LDA run on ZrSnO4 (I4_1/a) (remark: doubtful: it includes the strain energy of another functional's geometry) finished: enthalpy of mixing ΔH_mix from the P42/nmc end members ZrO2 and SnO2 = -16.24 meV/atom